4H-SiC (P63mc), Si on C's site next to interstitial H, 4H polytype, charge 0, spin 1/2, on the hexagonal site of C, about Cs symmetry, nucleus: Si with 3 C at 1.87 Å and 1 Si at 2.15 Å, 2.5 Å from the atom with the most spin, mean of 2 alike | r2SCAN on HSE06 geometries (remark: this charge is never the stable one; the isotropic part lacks core polarization) | ²⁹Si a_iso: -30.5 MHz | anisotropic part b of the silicon-29 hyperfine interaction (where A∥ = a + 2b): -2.90 MHz
diamond cubic Si (Fd3̄m), N_Si–Au_Si, charge -1, spin 1/2, about Cs symmetry, nucleus: Si with 4 Si at 2.35 to 2.37 Å, 3.78 Å from the atom with the most spin, mean of 2 alike | r2SCAN on HSE06 geometries (remark: the isotropic part lacks core polarization) | ²⁹Si a_iso: -26.8 MHz | anisotropic part b of the silicon-29 hyperfine interaction (where A∥ = a + 2b): -3.57 MHz
β-Si₃N₄, Auᵢ center, charge -2, spin 1/2, about Cs symmetry, nucleus: Si with 4 N at 1.68 to 1.74 Å, 5.54 Å from the atom with the most spin | DFT-HSE06 (remark: this charge is never the stable one; the isotropic part lacks core polarization) | ²⁹Si a_iso: -19.7 MHz | anisotropic part b of the silicon-29 hyperfine interaction (where A∥ = a + 2b): -1.06 MHz
alpha-quartz SiO₂ (P3₂21), V_O–Hf_Si, charge +1, spin 1/2, about C1 symmetry, nucleus: Si with 3 O at 1.58 to 1.59 Å, with the most spin | r2SCAN on HSE06 geometries (remark: this charge is never the stable one; the isotropic part lacks core polarization) | ²⁹Si a_iso: -360 MHz | anisotropic part b of the silicon-29 hyperfine interaction (where A∥ = a + 2b): -29.9 MHz